First-principles data

## Cs4 La3 O8 Pu1 (R-3m, No. 166)
DFT (r2SCAN) results
mh* along c: 27 m₀

## Nd2 Ni7 P4 (Pmn21, No. 31)
DFT (r2SCAN) results
worst-axis ρ0λ: 34.9 ×10⁻¹⁶ Ω m²

## Ag2 S1 Se2 Te1 (Cc, No. 9)
r²SCAN+rVV10 results
elastic stiffness C11: 43.9 GPa
elastic stiffness C12: 25.9 GPa
elastic stiffness C13: 5.6 GPa
elastic stiffness C22: 63.9 GPa
elastic stiffness C23: 20.1 GPa
elastic stiffness C33: 24.3 GPa

## Pa2 Se7 Y2 (Imm2, No. 44)
DFT (r2SCAN) results
electron occupation of the 4d subshell per yttrium atom: 1.8
electron occupation of the 6d subshell per protactinium atom: 2.5
electron occupation of the 5f subshell per protactinium atom: 1.8
band center ε_5f − E_VBM of occupied Pa states: -1.29 eV
electron occupation of the 4p subshell per selenium atom: 4.5
band center ε_4p − E_VBM of occupied Se states: -3.29 eV